formula	symmetry	case	theory	remark	ballistic conductance G_b with E_F shifted by -0.2 eV [G₀]	ballistic conductance G_b with E_F shifted by -0.1 eV [G₀]	ballistic conductance G_b with E_F shifted by +0.1 eV [G₀]	ballistic conductance G_b with E_F shifted by +0.2 eV [G₀]
Ru	P63/mmc	free-standing 0.8 nm diameter [2-1-10] nanowire, 10 atoms per repeat, 300 K, current along the wire	DFT (r2SCAN)	not checked against measurements; magnetic here, unlike the bulk, perhaps spuriously; functionals differ widely on its moments	8.45	8.50	9.87	10.1